With r2SCAN+U, we obtain for cubic sodium ferrate(VI) (Fd-3m) a modulus of rigidity of 32 GPa and an elastic modulus of 82 GPa.
Calculations on rhombohedral CuZn<sub>2</sub>Al<sub>3</sub>O<sub>8</sub> (R-3m) with r2SCAN meta-GGA yield a modulus of rigidity of 100 GPa and an elastic modulus of 258 GPa.
With r2SCAN meta-GGA, we obtain for trigonal Th<sub>2</sub>N<sub>2</sub>H (P-3m1) a modulus of rigidity of 21 GPa and an elastic modulus of 59 GPa.
Calculations on monoclinic TiWN<sub>4</sub>H<sub>2</sub> (Pm) with r2SCAN+rVV10 yield a modulus of rigidity of 41 GPa and an elastic modulus of 105 GPa.
Calculations on monoclinic PdPtF<sub>8</sub> (C2) with r2SCAN+rVV10 yield a modulus of rigidity of 23 GPa and an elastic modulus of 60 GPa.
Calculations on monoclinic RbMg<sub>6</sub>(BF<sub>4</sub>)F<sub>12</sub> (P2<sub>1</sub>/m) with r2SCAN meta-GGA yield a modulus of rigidity of 27 GPa and an elastic modulus of 68 GPa.
Calculations on monoclinic Bi<sub>3</sub>GeVMoO<sub>12</sub> (P2<sub>1</sub>/m) with r2SCAN meta-GGA yield a modulus of rigidity of 23 GPa and an elastic modulus of 56 GPa.
With r2SCAN+rVV10, we obtain for Cu2CdSiS4 (Pmn21) a modulus of rigidity of 30 GPa and an elastic modulus of 81 GPa.